- PdNi (P3m1): HISS (remark: doubtful: the run may have ended in a false, metastable or unconverged electronic or spin state) net moment 0.63 μB per atom